First-principles data

compound, symmetry, case, method, remark, result
TiZrCN, P4mm, -, PBEsol, -, D(E) averaged from about 0.2 eV below to about 0.2 eV above E_F 0.255 states/eV per atom
Ti5TaSiC3, P3m1, -, LDA, -, D(E) averaged from about 0.2 eV below to about 0.2 eV above E_F 0.652 states/eV per atom
cubic PtCo3Al4, Im-3m, -, HSE06, -, D(E) averaged from about 0.2 eV below to about 0.2 eV above E_F 0.205 states/eV per atom; spin polarisation in the vicinity of the Fermi level 5.40 %; largest on-site spin moment 1.426 μ_B
tetragonal UPtAs2, P4/nmm, -, PBEsol+SOC, -, D(E) averaged from about 0.2 eV below to about 0.2 eV above E_F 1.263 states/eV per atom; largest on-site spin moment 0.828 μ_B; largest orbital moment magnitude on any atom 1.420 μ_B
orthorhombic ordered Sn0.5Ge2.5Pb, Pmm2, -, PBEsol, -, D(E) averaged from about 0.2 eV below to about 0.2 eV above E_F 0.142 states/eV per atom
D022 NbAl3, I4/mmm, -2% biaxial strain in the (110) plane, r2SCAN, -, D(E) averaged from about 0.2 eV below to about 0.2 eV above E_F 0.141 states/eV per atom; strain energy 14.59 meV atom⁻¹; average in-plane stress (tensile positive) -7.731 GPa
In3Te4, R-3m, "+3% uniaxial strain along [0001], other dimensions held", HSE06+D3(BJ), -, D(E) averaged from about 0.2 eV below to about 0.2 eV above E_F 0.181 states/eV per atom; strain energy 4.033 meV atom⁻¹; stress along the uniaxial loading direction (positive for tension) 1.359 GPa
PbWS2Se2, P-3m1, on the lattice of SnWS2Se2, SCAN, -, D(E) averaged from about 0.2 eV below to about 0.2 eV above E_F 0.328 states/eV per atom
Ir2NiCu5, C2/m, -, PBEsol, -, D(E) averaged from about 0.2 eV below to about 0.2 eV above E_F 0.771 states/eV per atom
tetragonal RuNi3Al4, P4/mmm, -, HSE06, -, D(E) averaged from about 0.2 eV below to about 0.2 eV above E_F 0.281 states/eV per atom; G_Hill 94.98 GPa; Young's modulus (Voigt–Reuss–Hill average) 243.5 GPa; elastic stiffness coefficient c11 337.6 GPa; elastic stiffness coefficient c12 79.99 GPa; elastic stiffness coefficient c13 137.0 GPa
ZrPdGe, P63mc, -, HSE06, -, "D(E) averaged from about 0.2 eV below to about 0.2 eV above E_F 0.226 states/eV per atom; G_Hill 69.80 GPa; Young's modulus (Voigt–Reuss–Hill average) 180.8 GPa; relative energy vs. the Pnma polymorph 84.96 meV atom⁻¹; Poisson's ratio (Voigt–Reuss–Hill average) 0.295; speed of sound (longitudinal, polycrystalline) 5.317 km s⁻¹"
tetragonal ScBiS, P4/nmm, -, LAK, "doubtful: the k-mesh, or the interpolation on it, may be too coarse", D(E) averaged from about 0.2 eV below to about 0.2 eV above E_F 0.104 states/eV per atom